Computed values

formula & space group & case & functional & remark & result \\
\hline
monoclinic Mg$_3$SSe$_2$ & #9 & - & LDA & doubtful & hole mass (harmonic mean over directions) 0.524 m_e \\
Ti5Se4 & I4/m & (110) surface, 20.3 Å film & OFR2 & - & computed band gap 0.00 eV \\
Ti5In3 & P63/mcm & Cd substituting for In, 1 in 12 & HSE & - & density of states within about 0.4 eV of the Fermi level 0.807 states/eV per atom \\
Mg4Sn3Ge3O16 & P3m1 & neutral H interstitial, 26-atom cell, from the pure elements & r²SCAN+D3(BJ)-ATM & - & formation energy 1.19 eV \\
tetragonal Ba$_2$SrCa (110) surface & #99 & film 16.9 angstroms in thickness & r²SCAN & - & surface energy 0.38 J/m2 \\
triclinic Ru$_4$Ta$_3$NbC$_6$ & #1 & - & HSE & - & volume 11.6 Å³/atom \\
W3ZrS6Te2 & Imm2 & - & r²SCAN+D3(BJ) & - & volume 20.9 Å³/atom \\
tetragonal Y$_4$CSn$_2$ (100) surface & #139 & film 9.5 angstroms in thickness & r²SCAN & - & surface energy 1.17 J/m2 \\